Computed values

r²SCAN+rVV10 gives monoclinic Ba$_{2}$GeAsN in P2$_{1}$/m, #11 an energy offset between the first and second valence bands of 0.41 eV.

r²SCAN+rVV10 predicts that trigonal Nb$_{3}$TeI$_{3}$Cl$_{4}$ in P3m1, #156 has an energy offset between the first and second valence bands of 0.00 eV.

r²SCAN+rVV10 gives Cs4Au2BiSb in Amm2 an energy offset between the first and second valence bands of 0.57 eV.

r2SCAN gives monoclinic Cu$_{2}$TiSe$_{3}$ in C2/m, #12 an energy offset between the first and second valence bands of 0.02 eV.

r²SCAN+rVV10 gives triclinic C$_{14}$H$_{18}$Ag$_{2}$I$_{4}$N$_{2}$ in P$\bar{1}$, #2 an energy offset between the first and second valence bands of 0.04 eV.

r²SCAN+rVV10 gives monoclinic C$_{5}$H$_{5}$Br$_{3}$GaN in P2$_{1}$/c, #14 an energy offset between the first and second valence bands of 0.00 eV.

r2SCAN gives orthorhombic AuScOSe in P222$_{1}$, #17 an energy offset between the first and second valence bands of 0.00 eV.

r²SCAN+rVV10 predicts that trigonal RbPbTbBr$_{6}$ in P$\bar{3}$1c, #163 has an energy offset between the first and second valence bands of 0.00 eV.

r²SCAN+rVV10 predicts that monoclinic C$_{15}$H$_{14}$BrN in Cc, #9 has an energy offset between the first and second valence bands of 0.00 eV.

r²SCAN+rVV10 gives monoclinic BaCuCl$_{3}$ in P2$_{1}$/c, #14 an energy offset between the first and second valence bands of 0.00 eV.

r2SCAN predicts that K2Ta2O3F6 in Pnma has an energy offset between the first and second valence bands of 0.00 eV.

r²SCAN+rVV10 gives triclinic Nd$_{2}$(C$_{2}$O$_{4}$)$_{3}$·6H$_{2}$O in P$\bar{1}$, #2 an energy offset between the first and second valence bands of 0.38 eV.